solid Hf(C16H20)(BH4)2 (C16H20 has SMILES CC(C)(c1ccc[cH-]1)C(C)(C)c1ccc[cH-]1), molecular crystal, sp. gr. P-1, Z(primitive) = 2, assumed isotypic with the Zr analogue by rev-vdW-DF2 -> density 1.720 g/cm³
hydroxylated wurtzite ZnO(0001) (5.6 bridging OH/nm²) with 0.9 OH/nm² exchanged for Cl, surface unit cell of 1.08 nm² by HSE06//r²SCAN+rVV10 (remark: a rebuilt layer, which a real surface needn't reach; the polar slab has an unscreened field) -> shift of the vacuum level from the unmodified surface (against the potential deep in the slab) 0.79 eV
CH3CHO on Cu(111) by optB88-vdW//rev-vdW-DF2 (remark: the same calculation in rev-vdW-DF2 missed its lab check on binding energies) -> harmonic free energy of adsorption at 10 Pa (200 °C) 0.74 eV, harmonic free energy of adsorption at 10 Pa (300 °C) 0.96 eV, harmonic free energy of adsorption at 10 Pa (400 °C) 1.18 eV
amorphous indium gallium oxide with an atomic In:Ga ratio of 1:1, O atom (neighbours Ga at 1.90 Å (which has 4 O), Ga at 1.92 Å (5 O), In at 2.07 Å (5 O)), quenched sample no. 1, free of defects, convolved with a 1 eV broadening function, energies calibrated on the observed peak of ZnO by r²SCAN with a full core hole (remark: not checked against measurements; a learned potential made the glass) -> peak cross-section of the O K-edge absorption (1st of 3 peaks) 1.02 Mb, peak cross-section of the O K-edge absorption (2nd of 3 peaks) 0.86 Mb, peak cross-section of the O K-edge absorption (3rd of 3 peaks) 0.43 Mb
ferroelectric lithium metaniobate, Ni_i center, chemical potentials referenced to the elemental phases by r²SCAN with HSE06 band edges (remark: a lower state may be missing; not checked against measurements) -> formation energy with Fermi level in mid gap -0.38 eV, most stable charge with Fermi level in mid gap 2 e
theta-Al2O3 (C2/m), F on O's site next to a vacancy of Al, in its lowest form at each charge by HSE06 hybrid DFT (remark: not checked against measurements) -> lowest principal value of the elastic dipole (positive if it expands the crystal) (charge -2, Fermi level at the valence band top) -20.2 eV, middle principal value of the elastic dipole (positive if it expands the crystal) (charge -2, Fermi level at the valence band top) 2.3 eV, highest principal value of the elastic dipole (positive if it expands the crystal) (charge -2, Fermi level at the valence band top) 9.3 eV
clean Si(001)-2×1 with −3.0% in-plane biaxial strain, reaction Sb (second layer) + Si (top layer) → Sb (top layer) + Si (second layer) (direct exchange between the top two layers; the two bonded atoms swap places directly, with no adatom or vacancy to help), surface cell area 2.22 nm² by r²SCAN+rVV10 (remark: not checked against measurements) -> activation barrier 0.53 eV, reverse barrier 1.88 eV, overall barrier (largest rise from any state to a later one) 0.53 eV
gaseous SiH3(SH)⁻, doublet, anion of: (sulfanyl)silane by ωB97X-D3(BJ) (remark: the ion is at best metastable) -> largest H-Si-S angle 159 degrees
reaction Ta(N(CH3)2)(NH2)* → Ta(N(CH3)2)* + NH2* on N-terminated ε-TaN(10-11) by rev-vdW-DF2 -> Ta-N distance in the transition state (breaking bond) 3.26 Å, magnitude of the transition state's imaginary frequency (rigid slab) 145 cm-1, net Bader charge on the adsorbate in the transition state -0.44 e, zero-point correction to the forward barrier -0.04 eV
MoF3(ads) on Mo5Si3(110) with Si termination by rev-vdW-DF2 (remark: this method missed its lab check on binding energies) -> harmonic free energy of adsorption at 10 Pa (200 °C) -1.93 eV, harmonic free energy of adsorption at 10 Pa (300 °C) -1.64 eV, harmonic free energy of adsorption at 10 Pa (400 °C) -1.35 eV
Σ65 (740)[001] symmetric tilt grain boundary in fcc Ir by r²SCAN + Landauer transport (remark: this method missed its lab check; may not be converged) -> specific resistance 0.545 fΩ m², mean electron reflection probability 52.7 %, Landauer conductance per area 0.9673 ×10¹⁵ S/m²
first transition state for cleavage of the Si-N bond in the silicon nitride cluster model Si(NHSiH3)2(NH2)-NHSiH3 by aqueous HF2⁻, 3 further explicit waters, etchant at 1 mol/L, associative path; at this point: Si-F forms by ωB97M-V/SMD//B3LYP-D4 -> Si-N Wiberg bond order (bond to the leaving group) 0.82, intrinsic atomic orbital charge on the central Si 1.75 e, intrinsic atomic orbital charge on the leaving N -1.17 e, Si-F Wiberg bond order (forming bond) 0.14